Calculated properties

Zn8B12O25 (space group Cm) by r²SCAN+rVV10 => ρ_calc 4.27 g/cm³, formation energy ΔE_cp relative to the most competing phases 54 meV/atom, cohesive energy 5.82 eV per atom
Li2H4TeO6 (space group C2/m) by r²SCAN+rVV10 => ΔH_f -1.43 eV per atom
lanthanum yttrium vanadium oxide (LaYV2O6) (space group P21/m) by r²SCAN => modulus of elasticity in shear 83 GPa, Young's modulus (Y) 216 GPa
copper beryllium gallium telluride (CuBe2GaTe4) (space group I-4) by r²SCAN => high-frequency dielectric constant ε_∞ (r2SCAN) 8.66
BiW2Se3SBr2Cl (space group C2) by r²SCAN => ΔH_f -0.76 eV per atom
BiInO3 (space group Pna21), (110) surface by r²SCAN => ionisation energy 5.65 eV
Pb3LaRhTi3O12 (space group R3) by r²SCAN => B_0 147 GPa
RuTeSe (space group P213) by r²SCAN+rVV10 => cell volume per atom 19.8 Å^3/atom
Hf3IrSi3 (space group C2/m) by r²SCAN => cell volume per atom 16.6 Å^3/atom
cesium indium oxide (Cs3InO3) (space group P-1) by HSE06 => calculated minimum direct energy gap 3.64 eV, ρ_calc 5.17 g/cm³, formation energy ΔE_cp relative to the most competing phases 5 meV/atom
lutetium scandium tungsten nitride (Lu2Sc4WN8) (space group P-4m2), helium in an interstitial position (He_i) by r²SCAN => binding energy for single-He insertion -1.40 eV, ΔV on adding one He atom 4.7 Å^3, Δμ_tot of the cell upon incorporation of a single He atom 0.00 Bohr magnetons
Ni-Pt-Ga compound Ni3Pt2Ga10 (space group R-3m), (01-15) face, spin-unpolarized by r²SCAN => γ_surf 1.09 J/m^2
Ga6Te5Se (space group P-62m) by r²SCAN+rVV10 => ρ_calc 5.36 g/cm³, formation energy ΔE_cp relative to the most competing phases 10 meV/atom, cohesive energy 3.23 eV per atom
LaRh2P2 (space group I4/mmm) by r²SCAN (remark: the magnetic order is undecided) => magnetic moment 0.00 Bohr magnetons per atom
SmRhO3 (space group P21/m) by r²SCAN+rVV10 => ΔH_f -2.43 eV per atom
Cd6GeTe8 (space group P-42m) by r²SCAN+rVV10 => magnetic moment 0.00 Bohr magnetons per atom
iron zinc boride (Fe3Zn2B) (space group P4132), elements: metals by r²SCAN => minimum swap energy ΔE_swap over pairs of unlike atoms 1.23 eV
AcPt4In (space group F-43m) by r²SCAN => ρ_calc 15.78 g/cm³, formation energy ΔE_cp relative to the most competing phases 38 meV/atom, cohesive energy 5.62 eV per atom, Fermi-level density of states 0.46 per eV per atom
BaSrCuScO3Te (space group P4/nmm) by HSE06+D3 => ΔH_f -2.63 eV per atom
magnesium cadmium molybdenum oxide (Mg8CdMo15O32) (space group Cm) by r²SCAN+U => ΔH_f -2.23 eV per atom
magnesium scandium gallium oxide (MgSc2Ga2O7) (space group P63mc) by r²SCAN => calculated minimum direct energy gap 3.83 eV
ZrAu (space group P4/nmm), (110) surface by LDA => WF 4.44 eV
Hf-Re compound HfRe (space group Fd-3m), (1 1 1) face by PBEsol => γ_surf 2.48 J/m^2
ordered InAs0.5P0.5(1 1 0) (space group I-42d) by r²SCAN+rVV10 => ionisation energy 5.27 eV